## monoclinic zirconium(IV) oxide [P2₁/c, no. 14], Mo dopant on a Zr site (MoZr), total spin moment of 0 μB in the +2 charge state and 1 μB in the +1 charge state
HSE06 + one-dimensional multiphonon theory results
remark: the host also self-traps holes; other routes probably dominate; depends on where the coupling is taken; such values missed their lab check badly, and real capture can be far faster
direct non-radiative multiphonon capture cross-section for holes at room temperature, defect initially in charge state +1: 3e-23 cm²
direct non-radiative multiphonon capture cross-section for holes at 150 K, defect initially in charge state +1: 2e-24 cm²
direct non-radiative multiphonon capture cross-section for holes at 450 K, defect initially in charge state +1: 2.3e-22 cm²
nonradiative hole capture coefficient at room temperature, direct multiphonon emission, for a centre initially in charge state +1: 1.9e-16 cm³/s
thermal activation energy of σp near 300 K, hole capture by the defect in charge state +1: 0.12 eV

## activated complex of the gas-phase reaction in which SiH₂Cl₂ silylates PtCl₂(CO)₂ to yield Pt(SiHCl₂)Cl(CO)₂ and HCl, singlet pathway, elementary step 1 of 2
ωB97X-D3(BJ) results
magnitude of the imaginary vibrational frequency: 212 cm^-1
r(Pt–H) for the extra bond linking the two reactants: 1.76 Å
Pt–H Mayer BO (additional inter-reactant bond): 0.25
net Hirshfeld charge on the first reactant moiety: 0.02 e

## gaseous ZrCl4(NHMe2), name: tetrachloro(dimethylamine)zirconium
ωB97X-D3(BJ) results
shortest Zr–Cl bond length (central atom to ligand): 2.342 Å
longest Zr(center)–Cl(ligand) distance: 2.356 Å
R_Zr–N: 2.428 Å
smallest Cl–Zr–Cl bond angle: 97 °
widest angle at zirconium between two Zr–Cl bonds: 121 °
min ∠Cl-Zr-N: 82 °

## non-crystalline In-Zn oxide of metal composition In:Zn = 1:2, Zn atom (bonded to 4 O; 3.55 Å from the defect) at an O vacancy (charge 0; the missing O was bonded to 2 In and 2 Zn; nearest metals Zn at 1.7 Å, In at 1.8 Å, In at 2.1 Å, Zn at 2.9 Å and Zn at 3.5 Å)
LAK on r2SCAN geometries results
remark: such values missed their lab check; a learned potential made the glass; it may ionize in a larger cell
nuclear quadrupole coupling constant C_Q of ⁶⁷Zn: 28.0 MHz

## alpha-cristobalite SiO₂ (101) surface carrying 4.9 × 10¹⁴ single silanols/cm², band of the symmetric C-H stretch of CH3 bonded to C (one mode per cell) at the reacting site after the step O-H* + Si(nPr)(OMe)3 → O-Si(nPr)(OMe)2* + MeOH, in-plane cell area of 1.6 nm²
rev-vdW-DF2 results
remark: such values missed their lab check in r2SCAN+rVV10; the product may have lower forms
wave number (harmonic): 2929 cm^-1

## bare Mo(110), reaction MoO2Cl2 → MoO2Cl* + Cl* at a full inhibitor layer of hexanethiol (bound by HexSH → C6H13* + S* + ½ H2; 2.6 per nm²), 1.54 nm² cell
optB88-vdW//r2SCAN+rVV10 results
remark: not checked against measurements; the inhibitors move aside, over an unknown barrier
reaction energy with the products still adsorbed, referenced to the separated reactants: -2.36 eV

## conversion of adsorbed IrF₆ and adsorbed silicon into adsorbed IrF₅ and adsorbed SiF on Ir(111)
harmonic transition-state theory on optB88-vdW//rev-vdW-DF2 results
remark: the same calculation in rev-vdW-DF2 missed its lab check on barriers
log10 k_fwd (s⁻¹ per site, unit coverages) at 200 °C: 8.9
log10 k_fwd (s⁻¹ per site, unit coverages) at 300 °C: 9.6
log10 k_fwd (s⁻¹ per site, unit coverages) at 400 °C: 10.1
log10 kb (s⁻¹ per site, unit coverages) at 300 °C: -13.3

## freestanding (111)-oriented HfO₂ thin film 2 cation layers thick, cut from the ferroelectric orthorhombic Pca2_1 phase, [001] polar axis, fluorine replacing oxygen 2 for 1, 4 O replaced per 45 Å² on each face, face polarity from the unrelaxed cut
r2SCAN on r2SCAN+rVV10 geometries results
remark: not checked against measurements; the film left that phase as it relaxed, and what it became depends on the search; the phase may yet survive in DFT
slab excess energy over the bulk crystal and isolated HF and H₂O at 0 K, divided by the combined area of both faces: -1.118 J/m²
ΔE vs. bulk m-phase (P21/c) and free HF and H₂O at 0 K: -722.1 meV per cation
reaction energy ΔEr of the pristine film with HF, releasing H₂O, per O replaced by 2 F (negative if favourable): -1.739 eV
electron potential energy in vacuum outside the positive polar surface minus that outside the negative one: -0.26 eV

## clean Si(001)-2×1, reaction SiH2Cl2(g) → SiHCl2* + H* (dissociative adsorption; SiHCl2 goes to the C atom and H to the Si atom) at the two atoms of one dimer (bare Si and bare C), 2.36 nm² cell
transition-state theory on RPBE//r2SCAN+rVV10 results
remark: r2SCAN+rVV10 missed its lab check on barriers
log10 r (r in s⁻¹ per free site), from the gas phase at 1 Torr and 400 °C: -2.1
log10 r (r in s⁻¹ per free site), from the gas phase at 1 Torr and 600 °C: -1.3
log10 r (r in s⁻¹ per free site), from the gas phase at 1 Torr and 800 °C: -0.7
log10 r (r in s⁻¹ per free site), from the gas phase at 1 Torr and 1000 °C: -0.3

## the gas-phase dissociative electron attachment e⁻ + HfF3(NH2) → HfF3⁻ + NH2
ωB97M-V//ωB97X-D3(BJ) results
remark: not checked against measurements
thermodynamic threshold energy at 0 K: 3.43 eV

## Mn substitutional at the S site of freestanding single-layer 2H-WS₂
rev-vdW-DF2 results
remark: a lower bound, as the guest's own compounds aren't counted; not checked against measurements
zero-charge defect formation energy, tungsten-rich growth conditions, α phase of manganese as reference: 2.51 eV
zero-charge defect formation energy, sulfur-rich growth conditions, α phase of manganese as reference: 3.75 eV

## F solute at an asymmetric (10 -6 -4 1)/(8 -6 -2 -9) boundary (θ = 70°) in HCP Ru, lowest arrangement found, 1.99 solute atoms per nm²
GGA-PBEsol results
remark: not checked against measurements; the solute changed the boundary's structure
segregation energy from its most stable site in bulk Ru, mean per solute atom (negative if bound): -3.20 eV

## transfer of one H atom from adsorbed Cp to the Al-terminated RuAl(100) surface to leave adsorbed cyclo[CCHCHCHCH]
harmonic transition-state theory on r2SCAN+rVV10//rev-vdW-DF2 results
remark: the same calculation in rev-vdW-DF2 missed its lab check on barriers
log10(k1/s⁻¹), forward step, T = 200 °C: -4.1
log10(k1/s⁻¹), forward step, T = 300 °C: -1.3
log10(k1/s⁻¹), forward step, T = 400 °C: 0.7
log10 kb (s⁻¹ per site, unit coverages) at 300 °C: 3.4

## CaIn [Pm-3m], r2SCAN structure
r2SCAN + Boltzmann transport with a constant mean free path results
remark: this method missed its lab check; the lattice has imaginary phonons at 295 K in one or more functionals; the mean Hall coefficient's sign depends on the scattering that is assumed
ordinary low-field Hall coefficient RH at 295 K (negative for electrons): 0.798 ×10⁻¹⁰ m³/C

## isolated neutral Os–Pb diatomic system, for the lowest state found, signed by the polarity of the lead end
scalar-relativistic r2SCAN results
dipole moment μ at an interatomic distance of 0.45 Å: 1.54 D
dipole moment μ at an interatomic distance of 0.5 Å: -0.19 D
dipole moment μ at an interatomic distance of 0.6 Å: 1.82 D
dipole moment μ at an interatomic distance of 0.7 Å: 2.05 D
dipole moment μ at an interatomic distance of 0.8 Å: 1.95 D
dipole moment μ at an interatomic distance of 0.9 Å: 1.42 D

## monoclinic polymorph of Hf₀.₅Zr₀.₅O₂ (space group P21/c), no applied stress, one SQS realization with cell contents Hf₁₆Zr₁₆O₆₄
GGA-PBEsol results
remark: not checked against measurements
energy relative to the polar o-phase (Pca2_1): -56.4 meV per formula unit

## cyclo[CH₂CH₂CH₂CHCH]* on Si-terminated TiSi(210) (b < c < a setting)
RPBE//rev-vdW-DF2 results
remark: the same calculation in rev-vdW-DF2 missed its lab check
adsorption energy, with more negative values meaning stronger binding: 0.06 eV
formation energy relative to CH₄(g) and H₂(g): 5.43 eV

## a-In–Ga–Zn–O with cation ratio In:Ga:Zn = 4:2:3, O atom (bonded to 2 In and 2 Ga at 1.92 to 2.39 Å), sample 4, generated by quenching, no defect introduced
HSE06 on r2SCAN geometries results
remark: such values missed their lab check; a learned potential made the glass
¹⁷O quadrupolar coupling constant C_Q: 2.46 MHz

## fcc copper, Mn-vacancy complex (MnCu–VCu), at the energy minimum of the migration path
r²SCAN results
remark: a rival form or path lies close; the same calculation in PBEsol missed its lab check
minimum principal component of the elastic dipole tensor (positive = expansive): -1.6 eV
P2, elastic dipole tensor eigenvalue with P1 ≤ P2 ≤ P3 (positive for expansion): -0.2 eV
highest principal component of the elastic dipole tensor, P_max (positive for expansion of the host): 0.6 eV

## low-density amorphous structure of InGaZnO₄ at 5.24 grams per cubic centimetre, Ga atom (bonded to 4 O at 1.81 to 1.88 Å) (the 3rd highest in coupling of 4 such), sample 3, generated by quenching, no defect introduced
r²SCAN results
remark: such values missed their lab check; a learned potential made the glass
C_Q(⁷¹Ga): -11.8 MHz
quadrupolar asymmetry parameter ηQ: 0.82

## gaseous HfF4(OH2), name: aquatetrafluorohafnium
binary-encounter-Bethe (BEB) theory on Hartree-Fock orbitals with an ωB97M-V threshold results
remark: not checked against measurements; its ionization threshold is unsure; Hartree-Fock's electronic state may differ from DFT's
total EI cross section (15 eV): 0.0409 Å²
total EI cross section (20 eV): 0.868 Å²
total EI cross section (30 eV): 3.62 Å²
total EI cross section (50 eV): 6.68 Å²
total EI cross section (70 eV): 8.13 Å²
total EI cross section (100 eV): 8.89 Å²

## gas-phase dissociative electron attachment e⁻ + W(iPr)Cl5 → W(iPr)Cl4⁻ + Cl
PBE0-D3(BJ)//ωB97X-D3(BJ) results
remark: not checked against measurements
thermodynamic threshold energy at 0 K: -0.86 eV

## layer of (001)-oriented m-HfO₂ with an amorphous SiO₂ underlayer, interstitial H (charge +1; 6.7 Å into the amorphous SiO2 from the interface; nearest its centre are H at 0.0 Å, O at 1.0 Å and O at 2.3 Å) in a stack
PBEsol on HSE06 geometries results
remark: atoms' shifts narrowly missed their lab check; one small model of the interface
initial-state contribution to the defect-induced O 1s binding-energy shift of an atom 1.0 Å from the defect's center: 3.78 eV
initial-state contribution to the defect-induced O 1s binding-energy shift of an atom 2.3 Å from the defect's center: 1.15 eV
initial-state contribution to the defect-induced Si 2p binding-energy shift of an atom 2.3 Å from the defect's center: 1.74 eV
initial-state contribution to the defect-induced Si 2p binding-energy shift of an atom 2.4 Å from the defect's center: 1.77 eV
mean initial-state O 1s core-electron binding energy shift (ΔCEBE) induced by the defect on 2 atoms lying 2.8 Å from its centre, the lower in value of 2 classes at that radius: 1.22 eV
initial-state O 1s BE shift due to the defect for the atom with the higher of 2 distinct values 2.8 Å from its center: 1.30 eV

## H₂* + Br* → HBr* + H* step on the Si-terminated (112) facet of tetragonal WSi₂
RPBE//rev-vdW-DF2 results
activation energy relative to the separately adsorbed reactants: 1.15 eV